Calculated properties

| formula | method | remark | result |
|---|---|---|---|
| hexagonal Zr(0001)/rhombohedral Bi$_{2}$Te$_{2}$Se(0001), lattice match 2 | r2SCAN+rVV10 | - | shortest distance across 2.79 Å; interface dipole 0.0605 eV |
| rhombohedral Ba$_{3}$W$_{2}$O$_{9}$(11-20)/orthorhombic BaSiO$_{3}$(001) | r2SCAN+rVV10 | - | work of separation 1.03 J/m²; shortest distance across 2.64 Å; interface dipole -1.12 eV |
| Ge/Si$_{1-x}$Ge$_{x}$ (x = 0.21875) on Si(001) | HSE06 + spin-orbit coupling | - | electron barrier from the first layer into the second -0.330 eV; hole barrier from the first layer into the second 0.830 eV; theoretical first layer's gap 0.455 eV; theoretical second layer's gap 0.956 eV |
| orthorhombic BaNb$_{2}$O$_{6}$(001)/orthorhombic YCuS$_{2}$(100) | r2SCAN+rVV10 | - | work of separation 1.59 J/m²; shortest distance across 2.30 Å; interface dipole -1.50 eV |
| Pt(111) deposited on BaO-terminated BaSnO$_{3}$(001) | r2SCAN+rVV10 with HSE06 band edges | - | electron barrier 0.657 eV |
| amorphous Al0.5Ti0.5O1.27N0.32 on GaN | r2SCAN with hybrid band edges | a learned potential made the glass | hole barrier 0.341 eV |
| Im-3m Na(110) on Pm-3m Pd3Sn(111) | r2SCAN+rVV10 | - | work of separation 1.45 J/m²; shortest distance across 2.73 Å; contact potential -1.73 eV |
| tetragonal InGaSb$_{2}$(112) [zincblende (110)]/orthorhombic Sc$_{2}$S$_{3}$(001) | r2SCAN+rVV10 | - | work of separation 0.388 J/m²; shortest distance across 2.68 Å; interface dipole -0.0524 eV |